DFT results

rigid-ion Morse (force field) predicts that BaSrTi2O6 (No. 8) (+2% biaxial strain in the (001) plane) (remark: doubtful) has a lowest ω_opt(Γ) (< 0 if imaginary) of 112.7 cm^-1.
PET-MAD-S 1.6 (machine-learned potential) gives Cu3TaAs2I2 (Cmm2) a lowest ω_opt(Γ) (< 0 if imaginary) of 49.96 cm^-1.
PET-OMat-S (machine-learned potential) gives Mg2PdZn (No. 123) (-1% uniaxial strain along [110]) a lowest ω_opt(Γ) (< 0 if imaginary) of 98.54 cm^-1.
PET-OMat-S (machine-learned potential) gives Ga2AlSb3 (No. 156) a lowest ω_opt(Γ) (< 0 if imaginary) of 43.46 cm^-1.